Relaxed structures from a DFT study of an adlayer of atomic Cl on Al-terminated Ni2Al3(10-11)

They can include metastable forms and reference structures, such as a clean host or a free molecule. Learned potentials proposed many of the starting structures, and made any amorphous part.

A slab (Al60Cl10Ni30), relaxed in rev-vdW-DF2 with the first 50 atoms held:
100
Lattice="11.7163 0 0 -5.5533 10.3166 0 0 0 25" pbc="T T F"
Al 5.361 1.13 6
Al 1.908 3.193 6
Al -1.546 5.256 6
Al 6.716 7.32 6
Al 3.262 9.383 6
Al 2.685 0.572 6.107
Al 8.154 1.882 6.054
Al -0.769 2.635 6.107
Al 4.7 3.946 6.054
Al 7.493 4.698 6.107
Al 1.246 6.009 6.054
Al 4.039 6.762 6.107
Al -2.208 8.072 6.054
Al 0.585 8.825 6.107
Al 6.055 10.136 6.054
Ni 9.837 0.777 7.418
Ni 6.383 2.841 7.418
Ni 2.929 4.904 7.418
Ni -0.524 6.967 7.418
Ni -3.978 9.031 7.418
Ni 7.162 0.221 7.528
Ni 3.708 2.284 7.528
Ni 0.254 4.348 7.528
Ni -3.2 6.411 7.528
Ni 5.063 8.474 7.528
Al 2.598 0.427 8.839
Al -0.856 2.49 8.839
Al 7.407 4.553 8.839
Al 3.953 6.617 8.839
Al 0.499 8.68 8.839
Al 5.391 1.179 8.892
Al 8.184 1.932 8.946
Al 1.937 3.243 8.892
Al 4.73 3.995 8.946
Al -1.517 5.306 8.892
Al 1.276 6.059 8.946
Al 6.746 7.369 8.892
Al -2.178 8.122 8.946
Al 3.292 9.433 8.892
Al 6.085 10.185 8.946
Ni 7.074 0.074 10.257
Ni 3.62 2.138 10.257
Ni 0.166 4.201 10.257
Ni -3.287 6.264 10.257
Ni 4.975 8.328 10.257
Ni 0.945 1.582 10.366
Ni 9.207 3.645 10.366
Ni 5.753 5.708 10.366
Ni 2.299 7.771 10.366
Ni -1.155 9.835 10.366
Al -1.462 5.39 11.635
Al 2.618 0.442 11.707
Al 5.429 1.249 11.736
Al 8.097 1.785 11.727
Al -0.85 2.491 11.715
Al 1.956 3.313 11.705
Al 4.638 3.853 11.698
Al 7.412 4.568 11.721
Al 1.202 5.923 11.661
Al 3.96 6.641 11.699
Al 6.789 7.426 11.712
Al -2.266 7.99 11.67
Al 0.525 8.725 11.69
Al 6 10.036 11.704
Al 3.333 9.495 11.756
Ni 0.88 1.434 13.137
Ni 5.651 5.583 13.147
Ni 2.213 7.661 13.137
Ni -1.216 9.7 13.147
Ni 9.131 3.51 13.161
Ni 2.939 4.976 13.229
Ni -0.461 7.059 13.15
Ni -3.93 9.086 13.265
Ni 9.874 0.833 13.382
Ni 6.427 2.913 13.36
Al -1.551 5.323 14.24
Al 5.305 1.167 14.428
Al 1.952 3.182 14.385
Al 6.759 7.307 14.396
Al 2.648 0.487 14.532
Al -0.741 2.653 14.486
Al 7.485 4.711 14.522
Al 3.964 6.658 14.492
Al 0.495 8.688 14.515
Al 3.259 9.37 14.471
Al 4.629 3.918 14.643
Al 1.155 5.915 14.562
Al -2.239 7.95 14.576
Al 8.176 1.931 14.723
Al 6.077 10.099 14.658
Cl 1.409 9.872 16.224
Cl 0.492 3.163 16.346
Cl 4.211 7.996 16.3
Cl 3.86 1.102 16.381
Cl 7.298 6.04 16.395
Cl 1.256 6.407 16.675
Cl -1.742 8.123 16.687
Cl 8.477 2.507 16.808
Cl 4.429 4.407 16.754
Cl -5.045 10.187 16.753

A slab (Al60Cl10Ni30), relaxed in rev-vdW-DF2 with the first 50 atoms held:
100
Lattice="11.7163 0 0 -5.5533 10.3166 0 0 0 25" pbc="T T F"
Al 5.361 1.13 6
Al 1.908 3.193 6
Al -1.546 5.256 6
Al 6.716 7.32 6
Al 3.262 9.383 6
Al 2.685 0.572 6.107
Al 8.154 1.882 6.054
Al -0.769 2.635 6.107
Al 4.7 3.946 6.054
Al 7.493 4.698 6.107
Al 1.246 6.009 6.054
Al 4.039 6.762 6.107
Al -2.208 8.072 6.054
Al 0.585 8.825 6.107
Al 6.055 10.136 6.054
Ni 9.837 0.777 7.418
Ni 6.383 2.841 7.418
Ni 2.929 4.904 7.418
Ni -0.524 6.967 7.418
Ni -3.978 9.031 7.418
Ni 7.162 0.221 7.528
Ni 3.708 2.284 7.528
Ni 0.254 4.348 7.528
Ni -3.2 6.411 7.528
Ni 5.063 8.474 7.528
Al 2.598 0.427 8.839
Al -0.856 2.49 8.839
Al 7.407 4.553 8.839
Al 3.953 6.617 8.839
Al 0.499 8.68 8.839
Al 5.391 1.179 8.892
Al 8.184 1.932 8.946
Al 1.937 3.243 8.892
Al 4.73 3.995 8.946
Al -1.517 5.306 8.892
Al 1.276 6.059 8.946
Al 6.746 7.369 8.892
Al -2.178 8.122 8.946
Al 3.292 9.433 8.892
Al 6.085 10.185 8.946
Ni 7.074 0.074 10.257
Ni 3.62 2.138 10.257
Ni 0.166 4.201 10.257
Ni -3.287 6.264 10.257
Ni 4.975 8.328 10.257
Ni 0.945 1.582 10.366
Ni 9.207 3.645 10.366
Ni 5.753 5.708 10.366
Ni 2.299 7.771 10.366
Ni -1.155 9.835 10.366
Al 1.986 3.332 11.639
Al -1.462 5.391 11.639
Al 2.628 0.469 11.748
Al 5.424 1.257 11.698
Al 8.101 1.795 11.692
Al -0.844 2.51 11.746
Al 4.657 3.872 11.662
Al 7.43 4.599 11.748
Al 1.203 5.936 11.666
Al 3.983 6.682 11.739
Al 6.799 7.436 11.698
Al -2.252 7.999 11.662
Al 0.542 8.737 11.739
Al 6.003 10.047 11.693
Al 3.326 9.49 11.774
Ni 0.868 1.426 13.159
Ni 9.106 3.504 13.159
Ni 2.971 5.002 13.169
Ni 5.667 5.581 13.166
Ni -0.459 7.05 13.17
Ni 2.208 7.619 13.223
Ni -1.226 9.699 13.167
Ni 6.403 2.913 13.262
Ni -3.924 9.082 13.262
Ni 9.873 0.837 13.397
Al 1.907 3.224 14.245
Al -1.521 5.271 14.245
Al 5.312 1.156 14.36
Al 6.763 7.288 14.36
Al 4.592 3.849 14.531
Al -2.241 7.932 14.532
Al 3.246 9.356 14.477
Al 8.102 1.864 14.611
Al -0.751 2.666 14.583
Al 1.126 5.808 14.582
Al 6.063 10.081 14.612
Al 2.59 0.479 14.675
Al 7.455 4.571 14.676
Al 3.956 6.548 14.651
Al 0.437 8.649 14.65
Cl 4.446 8.127 16.28
Cl 1.593 9.829 16.28
Cl 4.066 1.277 16.373
Cl 7.458 6.249 16.374
Cl 7.773 2.928 16.59
Cl 4.456 4.756 16.569
Cl -1.383 8.243 16.571
Cl -4.56 10.297 16.59
Cl -0.539 3.024 16.719
Cl 1.397 6.266 16.707

A slab (Al60Cl10Ni30), relaxed in rev-vdW-DF2 with the first 50 atoms held:
100
Lattice="11.7163 0 0 -5.5533 10.3166 0 0 0 25" pbc="T T F"
Al 5.361 1.13 6
Al 1.908 3.193 6
Al -1.546 5.256 6
Al 6.716 7.32 6
Al 3.262 9.383 6
Al 2.685 0.572 6.107
Al 8.154 1.882 6.054
Al -0.769 2.635 6.107
Al 4.7 3.946 6.054
Al 7.493 4.698 6.107
Al 1.246 6.009 6.054
Al 4.039 6.762 6.107
Al -2.208 8.072 6.054
Al 0.585 8.825 6.107
Al 6.055 10.136 6.054
Ni 9.837 0.777 7.418
Ni 6.383 2.841 7.418
Ni 2.929 4.904 7.418
Ni -0.524 6.967 7.418
Ni -3.978 9.031 7.418
Ni 7.162 0.221 7.528
Ni 3.708 2.284 7.528
Ni 0.254 4.348 7.528
Ni -3.2 6.411 7.528
Ni 5.063 8.474 7.528
Al 2.598 0.427 8.839
Al -0.856 2.49 8.839
Al 7.407 4.553 8.839
Al 3.953 6.617 8.839
Al 0.499 8.68 8.839
Al 5.391 1.179 8.892
Al 8.184 1.932 8.946
Al 1.937 3.243 8.892
Al 4.73 3.995 8.946
Al -1.517 5.306 8.892
Al 1.276 6.059 8.946
Al 6.746 7.369 8.892
Al -2.178 8.122 8.946
Al 3.292 9.433 8.892
Al 6.085 10.185 8.946
Ni 7.074 0.074 10.257
Ni 3.62 2.138 10.257
Ni 0.166 4.201 10.257
Ni -3.287 6.264 10.257
Ni 4.975 8.328 10.257
Ni 0.945 1.582 10.366
Ni 9.207 3.645 10.366
Ni 5.753 5.708 10.366
Ni 2.299 7.771 10.366
Ni -1.155 9.835 10.366
Al 5.43 1.229 11.729
Al 8.094 1.806 11.666
Al -0.827 2.529 11.714
Al 1.962 3.329 11.697
Al 4.647 3.854 11.696
Al 7.416 4.579 11.725
Al -1.472 5.38 11.703
Al 1.203 5.921 11.68
Al 3.987 6.654 11.728
Al 6.773 7.438 11.727
Al -2.274 7.987 11.699
Al 0.491 8.682 11.688
Al 3.315 9.518 11.684
Al 6.016 10.051 11.668
Al 2.623 0.478 11.761
Ni 9.143 3.522 13.127
Ni 2.225 7.658 13.099
Ni 9.865 0.86 13.18
Ni 0.831 1.451 13.16
Ni 2.988 5.017 13.238
Ni 5.656 5.573 13.184
Ni -1.254 9.698 13.174
Ni 6.403 2.877 13.306
Ni -0.479 7.002 13.308
Ni -3.915 9.109 13.273
Al 2.049 3.143 14.31
Al 3.373 9.339 14.335
Al 5.185 1.205 14.411
Al -1.657 5.306 14.385
Al 6.762 7.318 14.404
Al 0.567 8.816 14.424
Al 8.106 1.781 14.538
Al 7.413 4.61 14.521
Al 5.955 10.006 14.544
Al -0.889 2.528 14.596
Al 1.254 5.968 14.58
Al 4.637 3.914 14.662
Al 3.991 6.732 14.678
Al -2.228 8.026 14.659
Al 2.483 0.474 14.755
Cl 0.441 3.678 16.156
Cl 1.665 9.679 16.226
Cl 4.036 1.018 16.45
Cl 8.577 5.163 16.385
Cl 5.604 7.332 16.433
Cl 9.291 1.979 16.505
Cl 2.328 6.391 16.549
Cl 0.784 0.195 16.561
Cl 5.141 4.1 16.779
Cl -1.767 8.111 16.791

A slab (Al60Cl12Ni30), relaxed in rev-vdW-DF2 with the first 50 atoms held:
102
Lattice="11.7163 0 0 -5.5533 10.3166 0 0 0 25" pbc="T T F"
Al 5.361 1.13 6
Al 1.908 3.193 6
Al -1.546 5.256 6
Al 6.716 7.32 6
Al 3.262 9.383 6
Al 2.685 0.572 6.107
Al 8.154 1.882 6.054
Al -0.769 2.635 6.107
Al 4.7 3.946 6.054
Al 7.493 4.698 6.107
Al 1.246 6.009 6.054
Al 4.039 6.762 6.107
Al -2.208 8.072 6.054
Al 0.585 8.825 6.107
Al 6.055 10.136 6.054
Ni 9.837 0.777 7.418
Ni 6.383 2.841 7.418
Ni 2.929 4.904 7.418
Ni -0.524 6.967 7.418
Ni -3.978 9.031 7.418
Ni 7.162 0.221 7.528
Ni 3.708 2.284 7.528
Ni 0.254 4.348 7.528
Ni -3.2 6.411 7.528
Ni 5.063 8.474 7.528
Al 2.598 0.427 8.839
Al -0.856 2.49 8.839
Al 7.407 4.553 8.839
Al 3.953 6.617 8.839
Al 0.499 8.68 8.839
Al 5.391 1.179 8.892
Al 8.184 1.932 8.946
Al 1.937 3.243 8.892
Al 4.73 3.995 8.946
Al -1.517 5.306 8.892
Al 1.276 6.059 8.946
Al 6.746 7.369 8.892
Al -2.178 8.122 8.946
Al 3.292 9.433 8.892
Al 6.085 10.185 8.946
Ni 7.074 0.074 10.257
Ni 3.62 2.138 10.257
Ni 0.166 4.201 10.257
Ni -3.287 6.264 10.257
Ni 4.975 8.328 10.257
Ni 0.945 1.582 10.366
Ni 9.207 3.645 10.366
Ni 5.753 5.708 10.366
Ni 2.299 7.771 10.366
Ni -1.155 9.835 10.366
Al 4.64 3.883 11.65
Al 2.613 0.443 11.726
Al 5.425 1.269 11.665
Al 8.104 1.807 11.665
Al -0.85 2.485 11.715
Al 1.976 3.294 11.738
Al 7.417 4.592 11.726
Al -1.48 5.368 11.725
Al 1.209 5.924 11.654
Al 6.803 7.436 11.69
Al -2.248 7.989 11.656
Al 0.524 8.705 11.727
Al 3.327 9.505 11.701
Al 6.006 10.046 11.697
Al 3.975 6.666 11.754
Ni -1.217 9.705 13.145
Ni 9.868 0.827 13.234
Ni 0.893 1.43 13.182
Ni 6.408 2.907 13.204
Ni 9.119 3.542 13.159
Ni 2.973 4.959 13.202
Ni 5.664 5.593 13.155
Ni -0.497 7.018 13.2
Ni 2.218 7.635 13.164
Ni -3.945 9.087 13.239
Al 5.403 1.128 14.304
Al 6.642 7.372 14.329
Al 3.285 9.369 14.344
Al 1.808 3.27 14.489
Al 4.626 3.848 14.514
Al -1.405 5.189 14.479
Al 1.163 5.871 14.512
Al -2.242 7.974 14.527
Al 2.662 0.486 14.626
Al 8.137 1.873 14.575
Al -0.798 2.594 14.551
Al 7.432 4.581 14.62
Al 0.462 8.646 14.641
Al 3.839 6.488 14.786
Al 6.088 10.235 14.764
Cl 4.8 8.294 16.136
Cl 7.692 6.45 16.187
Cl 1.83 9.971 16.168
Cl 4.394 1.427 16.293
Cl 10.607 1.492 16.533
Cl 7.661 3.088 16.499
Cl 4.724 4.902 16.531
Cl 1.942 6.585 16.529
Cl -1.067 8.354 16.49
Cl -4.002 10.093 16.555
Cl 1.762 3.207 16.67
Cl -1.22 4.959 16.658

A slab (Al60Cl12Ni30), relaxed in rev-vdW-DF2 with the first 50 atoms held:
102
Lattice="11.7163 0 0 -5.5533 10.3166 0 0 0 25" pbc="T T F"
Al 5.361 1.13 6
Al 1.908 3.193 6
Al -1.546 5.256 6
Al 6.716 7.32 6
Al 3.262 9.383 6
Al 2.685 0.572 6.107
Al 8.154 1.882 6.054
Al -0.769 2.635 6.107
Al 4.7 3.946 6.054
Al 7.493 4.698 6.107
Al 1.246 6.009 6.054
Al 4.039 6.762 6.107
Al -2.208 8.072 6.054
Al 0.585 8.825 6.107
Al 6.055 10.136 6.054
Ni 9.837 0.777 7.418
Ni 6.383 2.841 7.418
Ni 2.929 4.904 7.418
Ni -0.524 6.967 7.418
Ni -3.978 9.031 7.418
Ni 7.162 0.221 7.528
Ni 3.708 2.284 7.528
Ni 0.254 4.348 7.528
Ni -3.2 6.411 7.528
Ni 5.063 8.474 7.528
Al 2.598 0.427 8.839
Al -0.856 2.49 8.839
Al 7.407 4.553 8.839
Al 3.953 6.617 8.839
Al 0.499 8.68 8.839
Al 5.391 1.179 8.892
Al 8.184 1.932 8.946
Al 1.937 3.243 8.892
Al 4.73 3.995 8.946
Al -1.517 5.306 8.892
Al 1.276 6.059 8.946
Al 6.746 7.369 8.892
Al -2.178 8.122 8.946
Al 3.292 9.433 8.892
Al 6.085 10.185 8.946
Ni 7.074 0.074 10.257
Ni 3.62 2.138 10.257
Ni 0.166 4.201 10.257
Ni -3.287 6.264 10.257
Ni 4.975 8.328 10.257
Ni 0.945 1.582 10.366
Ni 9.207 3.645 10.366
Ni 5.753 5.708 10.366
Ni 2.299 7.771 10.366
Ni -1.155 9.835 10.366
Al 4.639 3.883 11.649
Al 2.613 0.443 11.726
Al 5.424 1.269 11.667
Al 8.103 1.806 11.667
Al -0.852 2.484 11.714
Al 1.974 3.296 11.737
Al 7.415 4.591 11.726
Al -1.48 5.367 11.725
Al 1.208 5.925 11.653
Al 6.803 7.436 11.691
Al -2.248 7.989 11.655
Al 0.524 8.707 11.728
Al 3.327 9.505 11.702
Al 6.006 10.045 11.697
Al 3.975 6.667 11.754
Ni -1.217 9.706 13.145
Ni 9.868 0.827 13.234
Ni 0.892 1.431 13.183
Ni 6.408 2.906 13.206
Ni 9.118 3.543 13.159
Ni 2.972 4.96 13.201
Ni 5.663 5.593 13.155
Ni -0.498 7.019 13.199
Ni 2.218 7.636 13.163
Ni -3.946 9.088 13.239
Al 5.401 1.128 14.308
Al 6.645 7.37 14.33
Al 3.285 9.369 14.347
Al -0.795 2.601 14.548
Al 1.817 3.265 14.493
Al 4.626 3.847 14.511
Al -1.415 5.196 14.48
Al 1.158 5.866 14.508
Al -2.244 7.974 14.526
Al 2.661 0.484 14.627
Al 8.141 1.876 14.579
Al 7.429 4.584 14.62
Al 0.461 8.641 14.644
Al 3.837 6.49 14.784
Al 6.085 10.235 14.761
Cl 4.78 8.3 16.139
Cl 7.674 6.453 16.197
Cl 1.816 9.979 16.167
Cl 4.383 1.421 16.296
Cl 10.596 1.508 16.532
Cl 7.653 3.092 16.502
Cl 4.709 4.907 16.529
Cl 1.923 6.59 16.526
Cl -1.078 8.356 16.491
Cl -4.021 10.095 16.555
Cl 1.756 3.21 16.674
Cl -1.228 4.966 16.658

A slab (Al60Cl12Ni30), relaxed in rev-vdW-DF2 with the first 50 atoms held:
102
Lattice="11.7163 0 0 -5.5533 10.3166 0 0 0 25" pbc="T T F"
Al 5.361 1.13 6
Al 1.908 3.193 6
Al -1.546 5.256 6
Al 6.716 7.32 6
Al 3.262 9.383 6
Al 2.685 0.572 6.107
Al 8.154 1.882 6.054
Al -0.769 2.635 6.107
Al 4.7 3.946 6.054
Al 7.493 4.698 6.107
Al 1.246 6.009 6.054
Al 4.039 6.762 6.107
Al -2.208 8.072 6.054
Al 0.585 8.825 6.107
Al 6.055 10.136 6.054
Ni 9.837 0.777 7.418
Ni 6.383 2.841 7.418
Ni 2.929 4.904 7.418
Ni -0.524 6.967 7.418
Ni -3.978 9.031 7.418
Ni 7.162 0.221 7.528
Ni 3.708 2.284 7.528
Ni 0.254 4.348 7.528
Ni -3.2 6.411 7.528
Ni 5.063 8.474 7.528
Al 2.598 0.427 8.839
Al -0.856 2.49 8.839
Al 7.407 4.553 8.839
Al 3.953 6.617 8.839
Al 0.499 8.68 8.839
Al 5.391 1.179 8.892
Al 8.184 1.932 8.946
Al 1.937 3.243 8.892
Al 4.73 3.995 8.946
Al -1.517 5.306 8.892
Al 1.276 6.059 8.946
Al 6.746 7.369 8.892
Al -2.178 8.122 8.946
Al 3.292 9.433 8.892
Al 6.085 10.185 8.946
Ni 7.074 0.074 10.257
Ni 3.62 2.138 10.257
Ni 0.166 4.201 10.257
Ni -3.287 6.264 10.257
Ni 4.975 8.328 10.257
Ni 0.945 1.582 10.366
Ni 9.207 3.645 10.366
Ni 5.753 5.708 10.366
Ni 2.299 7.771 10.366
Ni -1.155 9.835 10.366
Al -2.234 7.988 11.649
Al 2.627 0.452 11.726
Al 5.423 1.262 11.69
Al 8.098 1.796 11.698
Al -0.864 2.49 11.714
Al 1.974 3.304 11.725
Al 4.646 3.87 11.655
Al 7.414 4.574 11.726
Al -1.488 5.364 11.738
Al 1.192 5.935 11.653
Al 3.965 6.652 11.728
Al 6.809 7.441 11.666
Al 3.339 9.498 11.703
Al 6.012 10.054 11.667
Al 0.532 8.723 11.754
Ni 5.669 5.591 13.146
Ni 9.867 0.827 13.235
Ni 0.898 1.454 13.159
Ni 6.419 2.895 13.239
Ni 9.1 3.528 13.184
Ni 2.963 4.951 13.199
Ni -0.495 7.031 13.202
Ni 2.22 7.635 13.163
Ni -3.932 9.082 13.206
Ni -1.212 9.701 13.155
Al 5.443 1.089 14.329
Al 6.693 7.355 14.306
Al 3.241 9.395 14.347
Al -0.786 2.596 14.547
Al 1.793 3.279 14.48
Al 4.631 3.864 14.526
Al -1.438 5.209 14.494
Al 1.163 5.862 14.508
Al -2.257 7.961 14.513
Al 2.616 0.462 14.62
Al 7.427 4.634 14.628
Al 3.936 6.563 14.646
Al 6.057 10.121 14.579
Al 8.23 1.955 14.763
Al 0.444 8.515 14.786
Cl 1.594 10.204 16.14
Cl 4.146 1.563 16.196
Cl 4.473 8.388 16.169
Cl 7.442 6.592 16.291
Cl 10.119 1.793 16.531
Cl 4.416 5.074 16.492
Cl 1.437 6.88 16.526
Cl -1.364 8.537 16.53
Cl -4.358 10.269 16.502
Cl 7.34 3.306 16.556
Cl 1.503 3.335 16.659
Cl -1.458 5.13 16.674

A slab (Al60Cl13Ni30), relaxed in rev-vdW-DF2 with the first 50 atoms held:
103
Lattice="11.7163 0 0 -5.5533 10.3166 0 0 0 25" pbc="T T F"
Al 5.361 1.13 6
Al 1.908 3.193 6
Al -1.546 5.256 6
Al 6.716 7.32 6
Al 3.262 9.383 6
Al 2.685 0.572 6.107
Al 8.154 1.882 6.054
Al -0.769 2.635 6.107
Al 4.7 3.946 6.054
Al 7.493 4.698 6.107
Al 1.246 6.009 6.054
Al 4.039 6.762 6.107
Al -2.208 8.072 6.054
Al 0.585 8.825 6.107
Al 6.055 10.136 6.054
Ni 9.837 0.777 7.418
Ni 6.383 2.841 7.418
Ni 2.929 4.904 7.418
Ni -0.524 6.967 7.418
Ni -3.978 9.031 7.418
Ni 7.162 0.221 7.528
Ni 3.708 2.284 7.528
Ni 0.254 4.348 7.528
Ni -3.2 6.411 7.528
Ni 5.063 8.474 7.528
Al 2.598 0.427 8.839
Al -0.856 2.49 8.839
Al 7.407 4.553 8.839
Al 3.953 6.617 8.839
Al 0.499 8.68 8.839
Al 5.391 1.179 8.892
Al 8.184 1.932 8.946
Al 1.937 3.243 8.892
Al 4.73 3.995 8.946
Al -1.517 5.306 8.892
Al 1.276 6.059 8.946
Al 6.746 7.369 8.892
Al -2.178 8.122 8.946
Al 3.292 9.433 8.892
Al 6.085 10.185 8.946
Ni 7.074 0.074 10.257
Ni 3.62 2.138 10.257
Ni 0.166 4.201 10.257
Ni -3.287 6.264 10.257
Ni 4.975 8.328 10.257
Ni 0.945 1.582 10.366
Ni 9.207 3.645 10.366
Ni 5.753 5.708 10.366
Ni 2.299 7.771 10.366
Ni -1.155 9.835 10.366
Al 1.206 5.934 11.641
Al 2.604 0.438 11.695
Al 5.462 1.248 11.693
Al 8.118 1.793 11.704
Al 1.955 3.314 11.696
Al 4.644 3.87 11.659
Al 7.423 4.575 11.705
Al -1.475 5.369 11.717
Al -2.288 7.975 11.696
Al 0.496 8.677 11.683
Al 3.324 9.508 11.719
Al 5.993 10.055 11.661
Al -0.834 2.541 11.764
Al 3.999 6.674 11.758
Al 6.775 7.419 11.774
Ni 0.851 1.435 13.111
Ni 2.241 7.653 13.14
Ni -1.218 9.702 13.115
Ni 9.866 0.845 13.244
Ni 6.438 2.925 13.167
Ni 9.137 3.526 13.202
Ni 2.961 4.979 13.169
Ni 5.678 5.562 13.163
Ni -0.512 7.026 13.193
Ni -3.946 9.111 13.207
Al 5.214 1.24 14.343
Al 2.041 3.134 14.334
Al 3.326 9.379 14.428
Al 2.627 0.514 14.518
Al -1.56 5.292 14.452
Al 1.124 5.879 14.482
Al 6.681 7.356 14.52
Al 0.602 8.772 14.49
Al 4.636 3.845 14.558
Al 7.393 4.6 14.563
Al 6.045 10.079 14.584
Al 8.103 1.844 14.721
Al -0.816 2.506 14.718
Al -2.049 8.143 14.726
Al 3.747 6.525 14.757
Cl 6.389 1.241 16.257
Cl 0.879 3.091 16.259
Cl 5.182 7.126 16.333
Cl -3.485 7.53 16.305
Cl 9.488 2.194 16.519
Cl 2.052 6.213 16.48
Cl -0.374 8.495 16.47
Cl 3.113 0.615 16.619
Cl -1.211 5.329 16.596
Cl 2.89 9.318 16.556
Cl 4.177 3.79 16.674
Cl 7.294 4.52 16.701
Cl 6.148 10.18 16.731

A slab (Al60Cl13Ni30), relaxed in rev-vdW-DF2 with the first 50 atoms held:
103
Lattice="11.7163 0 0 -5.5533 10.3166 0 0 0 25" pbc="T T F"
Al 5.361 1.13 6
Al 1.908 3.193 6
Al -1.546 5.256 6
Al 6.716 7.32 6
Al 3.262 9.383 6
Al 2.685 0.572 6.107
Al 8.154 1.882 6.054
Al -0.769 2.635 6.107
Al 4.7 3.946 6.054
Al 7.493 4.698 6.107
Al 1.246 6.009 6.054
Al 4.039 6.762 6.107
Al -2.208 8.072 6.054
Al 0.585 8.825 6.107
Al 6.055 10.136 6.054
Ni 9.837 0.777 7.418
Ni 6.383 2.841 7.418
Ni 2.929 4.904 7.418
Ni -0.524 6.967 7.418
Ni -3.978 9.031 7.418
Ni 7.162 0.221 7.528
Ni 3.708 2.284 7.528
Ni 0.254 4.348 7.528
Ni -3.2 6.411 7.528
Ni 5.063 8.474 7.528
Al 2.598 0.427 8.839
Al -0.856 2.49 8.839
Al 7.407 4.553 8.839
Al 3.953 6.617 8.839
Al 0.499 8.68 8.839
Al 5.391 1.179 8.892
Al 8.184 1.932 8.946
Al 1.937 3.243 8.892
Al 4.73 3.995 8.946
Al -1.517 5.306 8.892
Al 1.276 6.059 8.946
Al 6.746 7.369 8.892
Al -2.178 8.122 8.946
Al 3.292 9.433 8.892
Al 6.085 10.185 8.946
Ni 7.074 0.074 10.257
Ni 3.62 2.138 10.257
Ni 0.166 4.201 10.257
Ni -3.287 6.264 10.257
Ni 4.975 8.328 10.257
Ni 0.945 1.582 10.366
Ni 9.207 3.645 10.366
Ni 5.753 5.708 10.366
Ni 2.299 7.771 10.366
Ni -1.155 9.835 10.366
Al 1.205 5.933 11.642
Al 2.603 0.438 11.695
Al 5.462 1.248 11.692
Al 8.118 1.794 11.703
Al 1.955 3.314 11.697
Al 4.643 3.87 11.659
Al 7.423 4.577 11.706
Al -1.475 5.37 11.717
Al -2.288 7.975 11.696
Al 0.496 8.677 11.684
Al 3.323 9.508 11.718
Al 5.992 10.055 11.661
Al -0.833 2.542 11.765
Al 3.998 6.674 11.758
Al 6.775 7.418 11.775
Ni 0.85 1.434 13.111
Ni 2.241 7.653 13.14
Ni -1.218 9.703 13.115
Ni 9.864 0.846 13.244
Ni 6.437 2.925 13.167
Ni 9.137 3.527 13.203
Ni 2.961 4.978 13.169
Ni 5.677 5.562 13.163
Ni -0.512 7.026 13.193
Ni -3.947 9.111 13.207
Al 5.212 1.241 14.342
Al 2.042 3.132 14.334
Al 3.323 9.38 14.428
Al 2.627 0.513 14.519
Al -1.558 5.292 14.453
Al 1.126 5.881 14.483
Al 6.679 7.355 14.52
Al 0.601 8.771 14.491
Al 4.636 3.845 14.56
Al 7.391 4.601 14.564
Al 6.043 10.077 14.584
Al 8.101 1.844 14.722
Al -0.818 2.504 14.719
Al -2.052 8.142 14.724
Al 3.747 6.526 14.754
Cl 6.386 1.246 16.258
Cl 0.877 3.095 16.257
Cl 5.177 7.128 16.333
Cl -3.488 7.531 16.303
Cl 9.484 2.196 16.521
Cl 2.048 6.215 16.482
Cl -0.377 8.498 16.469
Cl 3.111 0.62 16.62
Cl -1.214 5.332 16.598
Cl 2.883 9.32 16.555
Cl 4.176 3.796 16.676
Cl 7.291 4.522 16.701
Cl 6.144 10.182 16.731

A slab (Al60Cl13Ni30), relaxed in rev-vdW-DF2 with the first 50 atoms held:
103
Lattice="11.7163 0 0 -5.5533 10.3166 0 0 0 25" pbc="T T F"
Al 5.361 1.13 6
Al 1.908 3.193 6
Al -1.546 5.256 6
Al 6.716 7.32 6
Al 3.262 9.383 6
Al 2.685 0.572 6.107
Al 8.154 1.882 6.054
Al -0.769 2.635 6.107
Al 4.7 3.946 6.054
Al 7.493 4.698 6.107
Al 1.246 6.009 6.054
Al 4.039 6.762 6.107
Al -2.208 8.072 6.054
Al 0.585 8.825 6.107
Al 6.055 10.136 6.054
Ni 9.837 0.777 7.418
Ni 6.383 2.841 7.418
Ni 2.929 4.904 7.418
Ni -0.524 6.967 7.418
Ni -3.978 9.031 7.418
Ni 7.162 0.221 7.528
Ni 3.708 2.284 7.528
Ni 0.254 4.348 7.528
Ni -3.2 6.411 7.528
Ni 5.063 8.474 7.528
Al 2.598 0.427 8.839
Al -0.856 2.49 8.839
Al 7.407 4.553 8.839
Al 3.953 6.617 8.839
Al 0.499 8.68 8.839
Al 5.391 1.179 8.892
Al 8.184 1.932 8.946
Al 1.937 3.243 8.892
Al 4.73 3.995 8.946
Al -1.517 5.306 8.892
Al 1.276 6.059 8.946
Al 6.746 7.369 8.892
Al -2.178 8.122 8.946
Al 3.292 9.433 8.892
Al 6.085 10.185 8.946
Ni 7.074 0.074 10.257
Ni 3.62 2.138 10.257
Ni 0.166 4.201 10.257
Ni -3.287 6.264 10.257
Ni 4.975 8.328 10.257
Ni 0.945 1.582 10.366
Ni 9.207 3.645 10.366
Ni 5.753 5.708 10.366
Ni 2.299 7.771 10.366
Ni -1.155 9.835 10.366
Al -2.249 7.997 11.642
Al 2.596 0.424 11.683
Al 5.423 1.255 11.718
Al 8.092 1.802 11.661
Al -0.85 2.502 11.694
Al 2.008 3.311 11.693
Al 4.664 3.857 11.704
Al -1.498 5.378 11.696
Al 1.19 5.933 11.66
Al 3.97 6.641 11.707
Al 6.787 7.433 11.717
Al 5.974 10.039 11.696
Al 7.428 4.605 11.765
Al 0.545 8.738 11.758
Al 3.321 9.482 11.774
Ni 0.882 1.45 13.115
Ni 9.112 3.498 13.11
Ni -1.212 9.716 13.14
Ni 9.869 0.859 13.206
Ni 6.41 2.91 13.245
Ni 2.984 4.989 13.168
Ni 5.683 5.591 13.204
Ni -0.493 7.043 13.17
Ni 2.223 7.626 13.164
Ni -3.966 9.09 13.193
Al 1.763 3.303 14.344
Al -1.414 5.198 14.333
Al 5.422 1.127 14.428
Al 2.701 0.518 14.49
Al -0.826 2.579 14.517
Al 6.704 7.356 14.454
Al -2.329 7.945 14.484
Al 3.224 9.421 14.52
Al 8.144 1.826 14.585
Al 1.181 5.907 14.559
Al 3.937 6.665 14.566
Al 4.648 3.908 14.723
Al 7.444 4.568 14.719
Al 6.211 10.207 14.723
Al 0.294 8.59 14.756
Cl 2.934 3.313 16.261
Cl -2.578 5.163 16.256
Cl 1.725 9.196 16.334
Cl 4.776 9.601 16.304
Cl 1.726 0.249 16.469
Cl 6.03 4.264 16.522
Cl -1.404 8.284 16.482
Cl 4.989 1.072 16.557
Cl -0.34 2.691 16.617
Cl 7.048 7.402 16.598
Cl 8.247 1.936 16.731
Cl 0.724 5.866 16.676
Cl 3.838 6.592 16.704
